Simulation summary

AlTaW4 (Cmmm)
functional: PBEsol
wavenumber of the lowest-lying optical phonon at the Brillouin zone centre (negative if imaginary): 112.3 cm-1

rocksaline MgMoN2
functional: PBEsol
wavenumber of the lowest-lying optical phonon at the Brillouin zone centre (negative if imaginary): 121.7 cm-1
lattice thermal conductivity (κxx + κyy + κzz)/3 at 300 K: 55.19 W/m·K
phonon thermal conductivity perpendicular to the c-axis at 300 K: 68.60 W/m·K
c-axis phonon thermal conductivity κph at T = 300 K: 28.38 W/m·K
mean phonon thermal conductivity κph at 300 K, excluding phonon-isotope scattering: 67.77 W/m·K